MgCoGa4 (No. 51) was studied in r²SCAN+rVV10, where its net magnetization equals 0.00 μB/atom.
Within r2SCAN, Al3GeP2 (No. 119) is found to have a net magnetization of 0.00 μB/atom.
Within r2SCAN, Na2Sc24Sb6N21 (C2/m) is found to have a net magnetization of 0.00 μB/atom.
Ti2Ge2N (No. 194) was studied in PBEsol, where its net magnetization equals 0.00 μB/atom.
Within r2SCAN, CdBeTe2 (No. 33) is found to have a net magnetization of 0.00 μB/atom.
Within HSEsol, Ra2ZnTeO6 (No. 225) is found to have a net magnetization of 0.00 μB/atom.
Within r2SCAN, Sr2Pd5Pt2CuSi8 (C2) is found to have a net magnetization of 0.00 μB/atom.
Zr4As2O13 (No. 5) was studied in r2SCAN, where its net magnetization equals 0.00 μB/atom.
Within r2SCAN, Mg2AuInS4 (No. 31) is found to have a net magnetization of 0.00 μB/atom.
Within r2SCAN, W2N3 (No. 182) is found to have a net magnetization of 0.00 μB/atom.
BaSc3GeN2 (I4/mmm) was studied in r2SCAN, where its net magnetization equals 0.14 μB/atom.
AlV2Se4 (P-1) was studied in r²SCAN+rVV10, where its net magnetization equals 0.00 μB/atom.
Within r²SCAN+rVV10, KTmZrSe4 (No. 62) (remark: 4f moments left out) is found to have a net magnetization of 0.00 μB/atom.
Within r2SCAN, LiMgHf2B5 (No. 160) is found to have a net magnetization of 0.00 μB/atom.
Within r2SCAN, KZrAsSe (No. 160) is found to have a net magnetization of 0.00 μB/atom.
Cs2Hg (No. 164) was studied in r2SCAN, where its net magnetization equals 0.00 μB/atom.
Within r²SCAN+U, Mg4V2O9 (No. 72) is found to have a net magnetization of 0.00 μB/atom.
Within r2SCAN, ScHfZrCo3Si3 (No. 33) is found to have a net magnetization of 0.00 μB/atom.
Ni6SnSb (No. 59) was studied in r2SCAN, where its net magnetization equals 0.00 μB/atom.
Within r2SCAN, Hf4C3 (No. 221) is found to have a net magnetization of 0.00 μB/atom.
Mn4As3Te (Cmmm) was studied in r2SCAN, where its net magnetization equals 2.11 μB/atom.
tetragonal LiYO2 was studied in r2SCAN, where its net magnetization equals 0.00 μB/atom.
Within r²SCAN+rVV10, MgHfN2 (No. 141) is found to have a net magnetization of 0.00 μB/atom.
Within r2SCAN, Fe3Ge4As3 (No. 229) is found to have a net magnetization of 0.00 μB/atom.
Within r2SCAN, Hf2Ta6N9 (No. 38) is found to have a net magnetization of 0.00 μB/atom.
TlAg47S24 (No. 6) was studied in r²SCANh, where its net magnetization equals 0.00 μB/atom.
Within r2SCAN, Ba3Pt4Zn4 (No. 217) is found to have a net magnetization of 0.00 μB/atom.
Within r2SCAN, Lu4Bi2Mg5Ge5O24 (No. 122) is found to have a net magnetization of 0.00 μB/atom.
TaPt (No. 51) was studied in r2SCAN (remark: the magnetic order is undecided), where its net magnetization equals 0.00 μB/atom.
TiSn5O12 (P2/c) was studied in r²SCAN+rVV10, where its net magnetization equals 0.00 μB/atom.
Within r2SCAN, LiCoV4O8 (No. 160) is found to have a net magnetization of 0.00 μB/atom.
Within r2SCAN, RuIr2Zn9 (No. 194) is found to have a net magnetization of 0.00 μB/atom.